gallium dangling bond bonded to three N with Si substituted for the gallium atom, near the interface of SiO2 on the polar faces of Al0.25Ga0.75N, 0.5 Å into the Al0.25Ga0.75N from interface 1, the metal face, (0001), of Al0.25Ga0.75N against SiO2 | TASK (remark: one site in one model; the same calculation in HSE06 missed its lab check) | (+1/0) charge transition level above the VBM of Al0.25Ga0.75N 2.67 eV
•N≡Ga3 dangling bond with an added Cl, near the interface of Si3N4 on polar-face Al0.25Ga0.75N, 1.0 Å into the Al0.25Ga0.75N from interface 2, the N face, (000-1), of Al0.25Ga0.75N against Si3N4 | HISS (remark: one site in one model; a lower structure may be missing; the passivant also bonds to other atoms; the same calculation in HSE06 missed its lab check) | (+2/+1) charge transition level above the VBM of Al0.25Ga0.75N 1.14 eV | (+1/0) charge transition level above the VBM of Al0.25Ga0.75N 1.70 eV
an Al vacancy near the interface of Al2O3 on Al0.25Ga0.75N(0001), 4.1 Å into the Al0.25Ga0.75N from interface 2, the N face, (000-1), of Al0.25Ga0.75N against Al2O3, at a site bonded to 4 N | TASK (remark: one site in one model; a metastable level in HSE06; the defect moves or rebonds away from this site; a broken-symmetry spin state; the same calculation in HSE06 missed its lab check) | (+2/+1) charge transition level above the VBM of Al0.25Ga0.75N 0.03 eV